DFT (r2SCAN) run on BaIr2In3 [Cmcm] finished: unscreened plasma energy of free electrons = 3.07 eV, least unscreened plasma energy over polarisations = 2.86 eV, lowest plasmon = 11.67 eV, plasmonic quality −ε1/ε2 at 633 nm = 0.16, sunlight absorbed by an opaque piece = 45 %, daylight through a 10 nm film = 42 %
DFT (r2SCAN) run on SmAg2Ge2 [I4/mmm] finished: unscreened plasma energy of free electrons = 4.32 eV, least unscreened plasma energy over polarisations = 3.89 eV, lowest plasmon = 14.45 eV, plasmonic quality −ε1/ε2 at 633 nm = 0.07, sunlight absorbed by an opaque piece = 45 %, daylight through a 10 nm film = 32 %